Ba2CuFeO3S in P4/nmm, No. 129, keeping the Sr2CuFeO3S lattice / PBEsol+DMFT / largest lasting moment of a d shell in the paramagnet: 4.596 μB / largest instantaneous moment of a d shell: 4.633 μB
Mg3Y3RhAgAu in P-6, No. 174 / PBEsol+DMFT / largest lasting moment of a d shell in the paramagnet: 0.000 μB / largest instantaneous moment of a d shell: 1.138 μB / mass enhancement of the quasiparticles: 1.006
TaW4MoAs6 in P3m1, No. 156, uniaxial strain ∥ [0001]: +1.6% / PBEsol+DMFT / largest lasting moment of a d shell in the paramagnet: 0.227 μB / largest instantaneous moment of a d shell: 1.809 μB / mass enhancement of the quasiparticles: 1.025
RhIrAl in Fmmm, No. 69 / PBEsol+DMFT / largest lasting moment of a d shell in the paramagnet: 0.043 μB / largest instantaneous moment of a d shell: 1.149 μB / mass enhancement of the quasiparticles: 1.040